[r2SCAN with HSE06's shift] amorphous niobium hafnium tantalum oxide (Hf/(Nb+Hf+Ta) = 0.44, Ta/(Nb+Hf+Ta) = 0.11) (remark: a learned potential made the glass): calculated Tauc gap energy E_T = 4.38 eV, RI at 633 nm = 2.164
[r2SCAN with HSE06's shift] amorphous aluminum tantalum oxide (Al₀.₈Ta₀.₂O₁.₇) (remark: a learned potential made the glass): calculated Tauc gap energy E_T = 5.21 eV, RI at 633 nm = 1.789
[r2SCAN with HSE06's shift] amorphous Hf59La35Si6 oxide (remark: a learned potential made the glass): calculated Tauc gap energy E_T = 5.57 eV, RI at 633 nm = 2.047
[r2SCAN with HSE06's shift] amorphous tantalum titanium hafnium oxide (Ti/(Ta+Ti+Hf) = 0.27, Hf/(Ta+Ti+Hf) = 0.23) (remark: a learned potential made the glass): calculated Tauc gap energy E_T = 4.34 eV, RI at 633 nm = 2.192